Formula & Symmetry & Theory & Result \\
\hline
SrZnO2 & R-3m & DFT-r2SCAN & dE_g/dP 29.6 meV/GPa; computed ∂E$_g$/∂(ln V) -1.77 eV; computed direct-gap volume deformation potential a$_V$ -2.05 eV; K 59.7 GPa \\
SrLaScO$_4$ & I4mm & DFT-r2SCAN & dE_g/dP -0.4 meV/GPa; computed ∂E$_g$/∂(ln V) 0.06 eV; computed direct-gap volume deformation potential a$_V$ 0.31 eV; K 138 GPa \\
Ru$_2$ZrGe & Fm$\bar{3}$m & DFT-r2SCAN & dE_g/dP 3.8 meV/GPa; computed ∂E$_g$/∂(ln V) -0.85 eV; computed direct-gap volume deformation potential a$_V$ -1.02 eV; K 223 GPa \\
α-tetraphosphorus tetrasulfide & - & r²SCAN+rVV10 & dE_g/dP -226 meV/GPa; computed ∂E$_g$/∂(ln V) 2.86 eV; computed direct-gap volume deformation potential a$_V$ 2.55 eV; K 12.7 GPa \\
C$_{18}$H$_{10}$FeN$_6$Ni & Pnnm & r²SCAN+rVV10 & dE_g/dP 26.2 meV/GPa; computed ∂E$_g$/∂(ln V) -0.62 eV; computed direct-gap volume deformation potential a$_V$ -0.54 eV; K 23.7 GPa \\
Tutton's salt K$_2$Fe(SO$_4$)$_2$·6H$_2$O & - & r²SCAN+U & dE_g/dP 3.8 meV/GPa; computed ∂E$_g$/∂(ln V) -0.10 eV; computed direct-gap volume deformation potential a$_V$ -0.09 eV; log-log slope of magnetic moment versus volume 0.00; K 26.9 GPa \\
strontium nitride (Sr$_3$N$_2$) & R$\bar{3}$c & DFT-r2SCAN & dE_g/dP 41.0 meV/GPa; computed ∂E$_g$/∂(ln V) -2.36 eV; computed direct-gap volume deformation potential a$_V$ -2.50 eV; K 57.7 GPa \\
BaTiNiP$_2$ & I$\bar{4}$m2 & DFT-r2SCAN & dE_g/dP -1.6 meV/GPa; computed ∂E$_g$/∂(ln V) 0.12 eV; computed direct-gap volume deformation potential a$_V$ -0.16 eV; K 74.7 GPa \\